{"compound": "Sc2Te3", "system": "2D form", "method": "HSE06", "computed smallest direct gap [eV]": 1.908}
{"compound": "monoclinic Ga2Al3Sb5", "space_group": "C2, no. 5", "method": "HSE06@PBE", "computed smallest direct gap [eV]": 1.607}